{"formula": "rhombohedral Pb2TiLiO6", "sg": "No. 146", "xc": "HSE06", "remark": "doubtful: it includes the strain energy of another functional's geometry", "E_form [eV per atom]": -1.68}
{"formula": "monoclinic V2Co2Se3S3", "sg": "No. 6", "xc": "LAK", "remark": "doubtful: it includes the strain energy of another functional's geometry", "E_form [eV per atom]": -0.59}
{"formula": "Al2PAs", "sg": "R-3m", "xc": "optB88-vdW", "E_form [eV per atom]": -0.39}
{"formula": "orthorhombic tungsten disilicide", "sg": "No. 62", "xc": "PBEsol", "E_form [eV per atom]": -0.42, "expt.": "WSi2 (I4/mmm): formation enthalpy = -91.8 kJ/mol"}
{"formula": "trigonal Zn5Cd3S4Se4", "sg": "No. 156", "xc": "MACE-MPA-0 (machine-learned potential)", "E_form [eV per atom]": -0.68}
{"formula": "monoclinic Zn2CdHgTeSe3", "sg": "No. 6", "xc": "PBEsol", "E_form [eV per atom]": -0.43}
{"formula": "tetragonal Cu2Pt9Ti", "sg": "No. 139", "case": "I4/mmm chemical order, 67% hetero-pairs", "xc": "PBEsol", "E_form [eV per atom]": -0.37}
{"formula": "rhombohedral VMn2CoO6", "sg": "No. 146", "xc": "optB86b-vdW", "remark": "doubtful: it includes the strain energy of another functional's geometry", "E_form [eV per atom]": -1.85}